DFT results

crystal & space group & theory & remark & result & experiment \\
\hline
Ga3Al2N3As2 & R3m & MACE-MPA-0 (machine-learned potential) & - & Hill shear modulus 31.30 GPa; modulus of elasticity (Hill average) 84.41 GPa; c$_{11}$ 125.6 GPa; c$_{12}$ 56.03 GPa; c$_{13}$ 77.37 GPa; c$_{33}$ 190.2 GPa & - \\
YGaAlN$_3$ & P3m1 & PET-OMat-S (machine-learned potential) & doubtful: the cell is unstable against strain in DFT & Hill shear modulus 40.88 GPa; modulus of elasticity (Hill average) 111.5 GPa; c$_{11}$ 230.4 GPa; c$_{12}$ 85.17 GPa; c$_{13}$ 72.16 GPa; c$_{33}$ 312.3 GPa & - \\
HfS$_2$ & Pa$\bar{3}$ & LDA & - & Hill shear modulus 40.93 GPa; modulus of elasticity (Hill average) 110.8 GPa; E − E_1T 264.3 meV per atom; Poisson's ratio (Voigt–Reuss–Hill average) 0.354; polycrystalline longitudinal elastic wave velocity v$_l$ 5.129 km/s & - \\
Al$_3$S$_4$ & Fd$\bar{3}$m & PET-MAD-S 1.6 (machine-learned potential) & - & Hill shear modulus 35.26 GPa; modulus of elasticity (Hill average) 92.62 GPa; c$_{11}$ 114.7 GPa; c$_{12}$ 66.66 GPa; c$_{44}$ 45.60 GPa; Poisson's ratio (Voigt–Reuss–Hill average) 0.313 & - \\
CrFeB8 & C2/m & PET-OMat-S (machine-learned potential) & - & Hill shear modulus 213.5 GPa; modulus of elasticity (Hill average) 505.8 GPa; Poisson's ratio (Voigt–Reuss–Hill average) 0.185; polycrystalline longitudinal elastic wave velocity v$_l$ 11.22 km/s; shear sound speed (polycrystalline) 6.975 km/s; Θ$_D$ (elastic) 1177 K & - \\
K$_2$LaScTe$_4$ & C2/m & MACE-MPA-0+D3(BJ) (machine-learned potential) & - & Hill shear modulus 17.43 GPa; modulus of elasticity (Hill average) 43.40 GPa; Poisson's ratio (Voigt–Reuss–Hill average) 0.245; polycrystalline longitudinal elastic wave velocity v$_l$ 3.329 km/s; shear sound speed (polycrystalline) 1.935 km/s; Θ$_D$ (elastic) 196.5 K & - \\
SnAl$_6$ & C2/m & PET-OMat-S (machine-learned potential) & - & Hill shear modulus 13.44 GPa; modulus of elasticity (Hill average) 37.57 GPa & - \\
Ca$_3$CTe & Pm$\bar{3}$m & TPSS & doubtful & Hill shear modulus 36.91 GPa; modulus of elasticity (Hill average) 86.54 GPa; c$_{11}$ 95.29 GPa; c$_{12}$ 18.40 GPa; c$_{44}$ 35.92 GPa; Poisson's ratio (Voigt–Reuss–Hill average) 0.172 & - \\
Bi$_3$Sb & Pm & LDA & - & Hill shear modulus 20.52 GPa; modulus of elasticity (Hill average) 52.75 GPa; Poisson's ratio (Voigt–Reuss–Hill average) 0.285; polycrystalline longitudinal elastic wave velocity v$_l$ 2.696 km/s; shear sound speed (polycrystalline) 1.478 km/s; Θ$_D$ (elastic) 152.8 K & - \\
AlAgCu$_2$ & P$\bar{3}$m1 & EAM (force field) & - & Hill shear modulus 24.98 GPa; modulus of elasticity (Hill average) 69.06 GPa; c$_{11}$ 157.2 GPa; c$_{12}$ 102.9 GPa; c$_{13}$ 70.52 GPa; c$_{33}$ 110.6 GPa & - \\
MoCoIr & Imma & SevenNet-l3i5 (machine-learned potential) & - & Hill shear modulus 106.3 GPa; modulus of elasticity (Hill average) 280.9 GPa; Poisson's ratio (Voigt–Reuss–Hill average) 0.321; polycrystalline longitudinal elastic wave velocity v$_l$ 5.377 km/s; shear sound speed (polycrystalline) 2.759 km/s; Θ$_D$ (elastic) 383.9 K & - \\
Co$_9$Al$_2$Ge & P$\bar{3}$m1 & SevenNet-l3i5 (machine-learned potential) & - & Hill shear modulus 48.24 GPa; modulus of elasticity (Hill average) 131.3 GPa; c$_{11}$ 278.8 GPa; c$_{12}$ 114.5 GPa; c$_{13}$ 78.56 GPa; c$_{33}$ 319.9 GPa & - \\
Ni2Sn & P63/mmc & PET-OMat-S (machine-learned potential) & - & Hill shear modulus 39.42 GPa; modulus of elasticity (Hill average) 108.8 GPa; c$_{11}$ 235.9 GPa; c$_{12}$ 166.2 GPa; c$_{13}$ 72.40 GPa; c$_{33}$ 266.1 GPa & - \\
BaAl$_2$PbO$_6$ & P4/mmm & MACE-MPA-0 (machine-learned potential) & - & Hill shear modulus 50.18 GPa; modulus of elasticity (Hill average) 133.4 GPa; c$_{11}$ 168.6 GPa; c$_{12}$ 127.4 GPa; c$_{13}$ 96.33 GPa; c$_{33}$ 192.3 GPa & - \\
beta-Mg$_3$As$_2$ & P$\bar{3}$m1 & GGA-PBE & - & Hill shear modulus 15.74 GPa; modulus of elasticity (Hill average) 42.68 GPa; c$_{11}$ 91.30 GPa; c$_{12}$ 46.20 GPa; c$_{13}$ 21.76 GPa & - \\
Pb2SnTiO6 & Fm-3m & SevenNet-l3i5 (machine-learned potential) & - & Hill shear modulus 66.69 GPa; modulus of elasticity (Hill average) 175.8 GPa; c$_{11}$ 259.6 GPa; c$_{12}$ 111.5 GPa; c$_{44}$ 62.22 GPa & - \\
cubic ScN & - & MACE-MPA-0 (machine-learned potential) & - & Hill shear modulus 163.6 GPa; modulus of elasticity (Hill average) 381.8 GPa; c$_{11}$ 384.1 GPa; c$_{12}$ 94.13 GPa; c$_{44}$ 177.4 GPa; Poisson's ratio (Voigt–Reuss–Hill average) 0.167 & - \\
Ag2InScO4 & P-3m1 & MACE-MPA-0 (machine-learned potential) & - & Hill shear modulus 34.15 GPa; modulus of elasticity (Hill average) 92.62 GPa; c$_{11}$ 164.1 GPa; c$_{12}$ 59.60 GPa; c$_{13}$ 66.77 GPa; c$_{33}$ 282.2 GPa & - \\
Sc$_5$GaN$_6$ & C2/m & GGA-PBEsol & - & Hill shear modulus 143.9 GPa; modulus of elasticity (Hill average) 352.1 GPa; Poisson's ratio (Voigt–Reuss–Hill average) 0.223; polycrystalline longitudinal elastic wave velocity v$_l$ 9.164 km/s; shear sound speed (polycrystalline) 5.470 km/s & - \\
Cd$_2$HgSeTe$_2$ & P3m1 & PET-OMat-S+D3(BJ) (machine-learned potential) & - & Hill shear modulus 12.88 GPa; modulus of elasticity (Hill average) 35.06 GPa; c$_{11}$ 64.41 GPa; c$_{12}$ 33.68 GPa; c$_{13}$ 28.86 GPa; c$_{33}$ 67.44 GPa & - \\
Mg$_2$HgTe$_3$ & I$\bar{4}$m2 & PET-OMat-S (machine-learned potential) & - & Hill shear modulus 11.61 GPa; modulus of elasticity (Hill average) 31.27 GPa; c$_{11}$ 54.64 GPa; c$_{12}$ 20.00 GPa; c$_{13}$ 29.22 GPa; c$_{33}$ 41.17 GPa & - \\
RuCuCo & Imm2 & PET-OMat-S (machine-learned potential) & - & Hill shear modulus 83.70 GPa; modulus of elasticity (Hill average) 216.6 GPa; Poisson's ratio (Voigt–Reuss–Hill average) 0.294; polycrystalline longitudinal elastic wave velocity v$_l$ 5.304 km/s; shear sound speed (polycrystalline) 2.865 km/s; Θ$_D$ (elastic) 414.3 K & - \\
Hf$_3$Ge$_3$N$_8$ & R$\bar{3}$m & MACE-MPA-0 (machine-learned potential) & - & Hill shear modulus 111.1 GPa; modulus of elasticity (Hill average) 283.4 GPa; c$_{11}$ 391.2 GPa; c$_{12}$ 127.3 GPa; c$_{13}$ 114.7 GPa; c$_{33}$ 399.5 GPa & - \\
Si & C2/m & spline MEAM (force field) & - & Hill shear modulus 31.43 GPa; modulus of elasticity (Hill average) 85.20 GPa; Poisson's ratio (Voigt–Reuss–Hill average) 0.355; calculated Vickers hardness (empirical relation) 4.746 GPa; polycrystalline longitudinal elastic wave velocity v$_l$ 7.816 km/s; shear sound speed (polycrystalline) 3.703 km/s & Si (Fd-3m): shear modulus 68.1 GPa (Voigt average of single-crystal constants), Young's modulus 160 GPa (300 K, nominal value), Poisson's ratio 0.23 (substrate, approximate), longitudinal speed of sound 9 km/s (anisotropic); Si (cubic, Fd-3m): Knoop hardness 1150 kgf/mm² (298 K), transverse speed of sound 5.3 km/s \\